Q: What does DFT-PBE give for Au7NiCa6 (R-3, no. 148)?
A: The volume is 23.0 Å³/atom.

Task: estimate the DFT (r2SCAN) result for Y2CN (R-3m, no. 166).
Answer: volume 15.6 Å³/atom

Q: What does LAK give for ZrTaSi2 (Pmc21)?
A: The density of states within about 0.2 eV of the Fermi level is 0.392 states/eV per atom.

Task: estimate the DFT-PBEsol result for PdTiSi2 (Pmc21, no. 26) ([001] axis strained uniaxially by -2.4%).
Answer: density of states within about 0.2 eV of the Fermi level 0.417 states/eV per atom, energy relative to the unstrained cell 2.561 meV/atom and uniaxial stress, positive in tension -2.444 GPa